1. Cu2O(100) with 5.6 bridging OH per nm² (a model of copper's native oxide), reaction C4H12NOSi* + H* → C4H13NOSi at a full inhibitor layer of bis(dimethylamino)dimethylsilane (bound by SiMe2(NMe2)2 + H* → SiC4H12N* + C2H7N; 1.4 per nm²), 1.43 nm² cell: r2SCAN+rVV10 (remark: this method missed its lab check on layers' densities and losses) ΔE<sub>rxn</sub> to the adsorbed products 1.80 eV
2. loss of one H atom from adsorbed HCOOH to the Ir(111) surface, leaving COOH* and H*, at a fluorine precoverage of 11.6 atoms per nm², slab cell with a surface area of 1.03 nm²: r2SCAN+rVV10//rev-vdW-DF2 (remark: not checked against measurements) reaction energy for separately adsorbed reactants and products -0.33 eV
3. reaction Ti(cyclo[CCHCHCHCH])* → Ti* + cyclo[CCHCHCHCH]* on Si-terminated C54-TiSi2(111) precovered with 2.2 Ti(Cp) per nm², slab cell with a surface area of 1.82 nm²: rev-vdW-DF2 (remark: this method puts whole depositions too far uphill; the program warned about an electronic state) reaction energy for separately adsorbed reactants and products 1.74 eV
4. O atom transfer from adsorbed OSiO to the Si-terminated NbSi<sub>2</sub>(10-12) surface, leaving SiO*: r2SCAN+rVV10//rev-vdW-DF2 (remark: not checked against measurements; the surface itself rearranges) reaction energy for separately adsorbed reactants and products 0.02 eV
5. Si(111) with one H on each top Si atom, etch step H(g) → H (on its neighbour Si), with none of the surface's bonds parted (the first reaction of H• near the Si-Si back bond of (*Si)3SiH), 1.15 nm² slab cell: HSE06-D3(BJ)//r2SCAN+rVV10 with a ωB97M-V cluster correction (remark: not checked against measurements) reaction energy from the separated reactants to the product -0.23 eV
6. *AlBr<sub>3</sub> → *AlBr<sub>2</sub> + *Br on the Al/Sc-terminated Al<sub>3</sub>Sc(111) facet: RPBE//rev-vdW-DF2 (remark: this method puts whole depositions too far uphill) reaction energy for separately adsorbed reactants and products -0.23 eV
7. the reaction Co(CH3C(O)CHC(CH2)O)* → Co* + CH3C(O)CHC(CH2)O* on Si-terminated CoSi2(111): optB88-vdW//rev-vdW-DF2 (remark: this method puts whole depositions too far uphill) reaction energy for separately adsorbed reactants and products -0.31 eV
8. bare Mo(110) facet, reaction F* + BF2* → BF3 (ligand's removal by a reducing agent's fragment; following BF3 → BF2* + F*; the grafted B is bonded to two Mo of the surface), in-plane supercell area 1.12 nm²: RPBE//r2SCAN+rVV10 (remark: not checked against measurements) energy of reaction to the separated products -0.10 eV, reaction energy to the adsorbed products, before desorption -0.02 eV, ΔE<sub>des</sub> of the gaseous product -0.08 eV
9. methylated amorphous SiO2 (a model of SiOCH), with 2.8 Si-CH3 and 1.4 OH per nm², reaction [C4H7O2]* + Ru(EtCp)2 → EtCp* + [C4H7O2]Ru(EtCp) (Ru(EtCp)2 = bis(ethylcyclopentadienyl)ruthenium) at a full inhibitor layer of butanoic acid (bound by nPrCOOH + OH* → C4H7O2* + H2O; 0.7 per nm²), 1.45 nm² cell: ωB97M-V//r2SCAN+rVV10 (remark: not checked against measurements; one patch of a glass that a learned potential made; the slab may have a lower form) overall energy change of reaction from isolated reactants to isolated products 3.01 eV
10. hydroxylated (-111) facet of monoclinic HfO<sub>2</sub> carrying 2.3 terminal OH per nm², 2.3 bridging OH per nm² and 2.3 H<sub>2</sub>O per nm², etch step *Hf + *OH + HF(g) + HF(g) → *Hf-F + HF(g) + H2O(g) (HF turning OH into H2O, with a second HF as the proton's relay), 1.31 nm² slab cell: rev-vdW-DF2//r2SCAN+rVV10 (remark: not checked against measurements; the product is barely a minimum) reaction energy from the separated reactants to the adsorbed products, before desorption -2.16 eV
11. the reaction Al(N(CH3)2)Cl* → AlCl* + N(CH3)2* on Al-terminated Al3Ti(110): RPBE//rev-vdW-DF2 (remark: this method puts whole depositions too far uphill) reaction energy for separately adsorbed reactants and products 0.37 eV
12. the reaction Al(N(CH3)3)* → Al* + N(CH3)3* on W(110): r2SCAN+rVV10//rev-vdW-DF2 (remark: this method puts whole depositions too far uphill) reaction energy for separately adsorbed reactants and products 0.40 eV
13. elementary step NH<sub>2</sub>N* + * → NH<sub>2</sub>* + N* on Rh(211): optB88-vdW//rev-vdW-DF2 (remark: not checked against measurements) reaction energy for separately adsorbed reactants and products -1.65 eV
14. surface reaction Ta(N(CH<sub>3</sub>)<sub>2</sub>)4(ads) → Ta(N(CH<sub>3</sub>)<sub>2</sub>)3(ads) + N(CH<sub>3</sub>)<sub>2</sub>(ads) on TaSi<sub>2</sub>(10-12) with Si termination: rev-vdW-DF2 (remark: this method puts whole depositions too far uphill) reaction energy for separately adsorbed reactants and products -1.77 eV
15. the reaction Al(CH3)3* + TiI4* → Al(CH3)3I* + TiI3* on Al-terminated γ-TiAl(110): r2SCAN+rVV10//rev-vdW-DF2 (remark: this method puts whole depositions too far uphill; the energy of spin polarization is rev-vdW-DF2's; an adsorbed state has a lower form, perhaps behind a barrier; the slab's lower magnetic state isn't used) reaction energy for separately adsorbed reactants and products -1.13 eV
16. amorphous silicon nitride with 20 at.% incorporated H (SiN:H, simulated as Si<sub>44</sub>N<sub>62</sub>H<sub>26</sub>), reaction Si-H + CH3OH → Si-OCH3 + H2 of one molecule with one Si-H bond, a single 1.48 Å bond taken as typical, Si under attack has 1 Si–H and 3 Si–N bonds, leaving H is bonded to 1 Si: rev-vdW-DF2 on r2SCAN+rVV10 geometries (remark: the same calculation in r2SCAN+rVV10 missed its lab check on reaction energies; the glass is a bond-switching model) energy change on reaction (starting from the free gas and the empty glass, by-product lost to the gas phase, negative if energetically favoured) -0.45 eV
17. a-Al<sub>2</sub>O<sub>3</sub> (7.2 OH/nm²), reaction O-H* + MoO2Cl2 → O-MoO2Cl* + HCl at a full inhibitor layer of aniline (bound by aniline + OH* → C6H6N* + H2O; 4.5 per nm²), less one molecule per cell,, in-plane cell area 1.11 nm²: rev-vdW-DF2//r2SCAN+rVV10 (remark: not checked against measurements; a structure isn't fully relaxed; one patch of a glass that a learned potential made; the slab has a lower form) overall energy change of reaction from isolated reactants to isolated products 0.28 eV
18. Ru (0001), bare, reaction HfCpCl3 → Hf(C5H5)Cl2* + Cl* (HfCpCl3 = trichloro(cyclopentadienyl)hafnium), in-plane cell area 1.01 nm²: r2SCAN+rVV10 (remark: not checked against measurements) ΔE, separated reactants → adsorbed products -3.20 eV
19. amorphous porous organosilicate (SiCOH) with a 2:3 molar ratio of methyl groups to silicon (Si<sub>27</sub>C<sub>18</sub>O<sub>45</sub>H<sub>54</sub> structural model), reaction Si-CH3 + H2 → Si-H + CH4 of one molecule with one Si-CH3 bond, a single 1.84 Å bond, picked for its low TS energy, between the attacked Si (bound to 3 O, 1 C) and the leaving C (bound to 3 H, 1 Si, angles to the bond 110°, 111°, 111°): r2SCAN on r2SCAN+rVV10 geometries (remark: the same calculation in r2SCAN+rVV10 missed its lab check on reaction energies; the glass is a bond-switching model) energy change on reaction (starting from the free gas and the empty glass, by-product lost to the gas phase, negative if energetically favoured) -0.19 eV
20. elementary step CH<sub>3</sub>C(O)NCH* + * → CH<sub>3</sub>C(O)NC* + H* on Cu(111): r2SCAN+rVV10//rev-vdW-DF2 (remark: not checked against measurements) reaction energy for separately adsorbed reactants and products 0.04 eV
21. TiO<sub>2</sub> (amorphous), reaction Ti-O + H2O → Ti-OH + H-O of one molecule with one Ti-O bond, single 1.92 Å bond picked for low TS energy, attacked Ti 5-fold coordinated by O, leaving O 3-fold coordinated by Ti with its other bonds at 105° and 114° to this one: rev-vdW-DF2 on r2SCAN+rVV10 geometries (remark: the same calculation in r2SCAN+rVV10 missed its lab check on reaction energies; a learned potential made the glass; other bonds change too; the search is unsure in glasses with a metal; the attacked bond doesn't fully break) reaction energy relative to the gas-phase molecule and the pristine glass (negative = exothermic) -0.37 eV
22. the reaction Ni(CH2CCH2)* → Ni* + CH2CCH2* on Ni-terminated δ-Ni2Si(100) (axes b < a < c): optB88-vdW//rev-vdW-DF2 (remark: this method puts whole depositions too far uphill) reaction energy for separately adsorbed reactants and products 0.02 eV
23. bare Co(0001), reaction [C4H7O]* + HfCl4 → Cl* + [C4H7O]HfCl3* at a full inhibitor layer of butanal (bound by butanal → C4H7O* + ½ H2; 6.1 per nm²), 1.47 nm² cell: rev-vdW-DF2//r2SCAN+rVV10 (remark: not checked against measurements) ΔE, separated reactants → adsorbed products 2.01 eV
24. reaction H2* + Cl* → HCl* + H* on Mo/Si-terminated tetragonal MoSi2(110): rev-vdW-DF2 (remark: not checked against measurements) reaction energy for separately adsorbed reactants and products 1.31 eV